First-principles data

r2SCAN+rVV10 predicts that trihydrido(trimethylamine)aluminium adsorbed on a full inhibitor layer of (dimethylamino)trimethylsilane (bound by SiMe3(NMe2) → SiC5H14N* + ½ H2; 1.9 per nm²) on clean Ru(0001) surface (1.57 nm² cell) (remark: it binds more strongly between the inhibitors) has a minimum Al(molecule)–H(inhibitor) distance of 3.09 Å, a vertical position of the precursor's Al atom relative to the topmost non-hydrogen atom of the unperturbed layer, positive above of 2.4 Å and a net Bader charge on the adsorbed molecule of 0.01 e.

r2SCAN+rVV10 gives trimethylaluminium adsorbed on a full inhibitor layer of butanethiol (bound by BuSH → C4H9S* + ½ H2; 6.1 per nm²) on clean W(110) surface (1.48 nm² cell) a minimum Al(molecule)–H(inhibitor) distance of 3.19 Å, a vertical position of the precursor's Al atom relative to the topmost non-hydrogen atom of the unperturbed layer, positive above of 3.0 Å and a net Bader charge on the adsorbed molecule of 0.00 e.

r2SCAN+rVV10 predicts that triisobutylaluminium adsorbed on a full inhibitor layer of butanethiol (bound by BuSH → C4H9S* + ½ H2; 5.9 per nm²), less one molecule per cell, on bare Mo(110) (1.54 nm² cell) has a minimum Al(molecule)–H(inhibitor) distance of 2.36 Å, a vertical position of the precursor's Al atom relative to the topmost non-hydrogen atom of the unperturbed layer, positive above of 2.8 Å and a net Bader charge on the adsorbed molecule of 0.01 e.